ωB97M-V with measured sublimation enthalpies predicts that the reaction RuCl2(CO)3(g) + 3/2 O2(g) → Ru(s) + 3 CO2(g) + Cl2(g) (remark: this method missed its lab check) has a ΔH(298 K) of reaction of -6.13 eV.

CCSD(T) with measured sublimation enthalpies predicts that the reaction MoO2(acac)2(g) + 2 N2H4(g) → Mo(s) + 4 HCN(g) + 6 CO(g) + 9 H2(g) (acac: acetylacetonate) has a ΔH(298 K) of reaction of 8.97 eV.

CCSD(T) with measured sublimation enthalpies gives the reaction Ir(Me-amd)(CO)2(g) + 1/2 O3(g) → Ir(s) + CH3NC(CH3)NCH2(g) + 2 CO(g) + 1/2 O2(g) + 1/2 H2O(g) (Me-amd: N,N'-dimethylacetamidinate) a ΔH(298 K) of reaction of -0.01 eV.

ωB97M(2) with measured sublimation enthalpies predicts that the reaction RhF₆(g) + 3/2 CH₃OH(g) → Rh(s) + 3/2 CO(g) + 6 HF(g) (remark: the same calculation in ωB97M-V missed its lab check) has a ΔH(298 K) of reaction of -8.27 eV.